DFT results

When the O self-interstitial (Oᵢ) in bixbyite In₂O₃ [Ia3̄, No. 206] (-1 charge state, S = 1/2, symmetry close to C1) is calculated with r²SCAN on HSE06 geometries (remark: this charge is never the stable one), the spin population summed over all In atoms is -0.01 electrons and the spin population summed over all O atoms is 1.01 electrons.